r2SCAN ΔSCF on HSE06 geometries run on amorphous ZrO2/amorphous SiO2 heterostructure, O atom (bonded to 2 Si at 1.63 Å with an angle of 130°; 5.9 Å into the amorphous SiO2 from the interface) in a stack (remark: atoms' shifts narrowly missed their lab check; one small model of the interface; includes this model's interface dipole) finished: O 1s XPS peak shift towards higher binding energy from the average position inside the amorphous ZrO2 = 2.10 eV
B3LYP-D4/C-PCM with no outer waters run on aqueous [Cu(C2H3O2)(H2O)5]⁺ ion, octahedral, doublet, ligand bound by 1 carboxyl O; ligand, in any protonation state: acetate finished: d(Cu–O_carboxyl) = 1.958 Å, r_min(Cu–O_water) = 2.025 Å, longest Cu–water bond distance = 2.365 Å
PBEsol run on C54 titanium disilicide, Au(Ti) (remark: not checked against measurements) finished: defect relaxation volume = 3.1 Å^3, strain derivative of the formation energy under tensile biaxial strain in the (001) plane = -44 meV/%, dE_f/dε (uniaxial stress ∥ [100], tensile ε > 0) = 6 meV/%
HSE06 run on Si vacancy near the pseudomorphic Si0.5Ge0.5/Si(001) interface, 0.7 Å deep in Si0.5Ge0.5 from interface 1, site coordinated by 2 Ge and 2 Si (remark: one site in one model; this method missed its lab check) finished: isotropic Ge-73 hyperfine coupling constant of the atom with the largest spin density, charge state -1 = -189.3 MHz
scalar-relativistic PBE0 run on Na–Xe pair (neutral atoms, isolated), head-on approach along the lowest potential curve found, at the stated c.m. energy (remark: not checked against measurements) finished: minimum interatomic separation R_min in a collision at 1 eV = 2.450 Å, minimum interatomic separation R_min in a collision at 3 eV = 2.100 Å, minimum interatomic separation R_min in a collision at 10 eV = 1.723 Å, minimum interatomic separation R_min in a collision at 30 eV = 1.366 Å, minimum interatomic separation R_min in a collision at 100 eV = 1.018 Å, minimum interatomic separation R_min in a collision at 300 eV = 0.772 Å
scalar-relativistic r2SCAN run on Se–Au pair (neutral atoms, isolated), lowest electronic state found, classical scattering, repulsive part of the potential, Se projectile on a stationary Au target, lab-frame energy (remark: not checked against measurements) finished: nuclear stopping cross-section Sn(E) at E = 140 eV = 277 eV Å², nuclear stopping cross-section Sn(E) at E = 420 eV = 550 eV Å², nuclear stopping cross-section Sn(E) at E = 1401 eV = 1050 eV Å², nuclear stopping cross-section Sn(E) at E = 4203 eV = 1740 eV Å²
scalar-relativistic r2SCAN run on Cs–Au pair (neutral atoms, isolated), lowest-energy spin-unrestricted solution found finished: expectation value of the S² operator with the atoms 0.4 Å apart = 6.01, expectation value of the S² operator with the atoms 0.45 Å apart = 6.01, expectation value of the S² operator with the atoms 0.5 Å apart = 2.01, expectation value of the S² operator with the atoms 0.6 Å apart = 6.01, expectation value of the S² operator with the atoms 0.7 Å apart = 6.01, expectation value of the S² operator with the atoms 0.8 Å apart = 6.01
transition-state theory on r2SCAN+rVV10 run on amorphous SiO2 with 4.1 OH/nm², bis(ethylcyclopentadienyl)ruthenium adsorbed on a full inhibitor layer of acetic acid (bound by AcOH + OH* → C2H3O2* + H2O; 3.4 per nm²), less one molecule per cell,, A = 1.45 nm², P = 10 Pa (remark: not checked against measurements; one patch of a glass that a learned potential made; the slab has a lower form; with estimated vibrations) finished: log10 of the equilibrium fractional coverage by the intact molecule at 250 °C, ignoring reactions = -7.9
HSE06 run on O-deficient, Y-doped monoclinic HfO2 (P21/c), 12.5% of cation sites holding Y and 3.12% of O sites empty for charge neutrality, stress-free, Hf28Y4O62 SQS supercell, one configuration (remark: not checked against measurements) finished: smallest of the three pseudocubic lattice parameters = 5.172 Å, intermediate pseudocubic lattice parameter = 5.198 Å, longest pseudocubic lattice parameter = 5.326 Å
HSE06 on r2SCAN+rVV10 geometries run on cadmium-doped ZnO, rocksalt phase, doping level 50% of cation sites, stress-free, Zn24Cd24O48 SQS supercell, one configuration (remark: this method missed its lab check; an electronic state is unsure) finished: theoretical VBM–CBM gap (counting any defect levels) = 1.42 eV
LDA run on Ruddlesden-Popper Sr4Ti3O10, (001) film at -3% biaxial strain, space group Cmce, the ideal Ruddlesden-Popper cell's axes a ≤ b, single domain at 0 K and fixed strain (remark: the same calculation in r2SCAN+rVV10 missed its lab check; the Ruddlesden-Popper cell can't hold tilts that may lower it) finished: directionally averaged static relative permittivity εr = 57.9, static out-of-plane permittivity = 54.3, εa(0) = 59.6, zero-frequency dielectric constant for E ∥ b = 59.6, static k value in the c direction = 54.3
LDA run on wurtzite GaN alloyed with Mg and Ti at 8.33% and 8.33% of the cation sites, respectively, stress-free, Ga40Mg4Ti4N48 SQS supercell, one configuration (remark: not checked against measurements) finished: a = 3.179 Å, c-axis lattice constant = 5.137 Å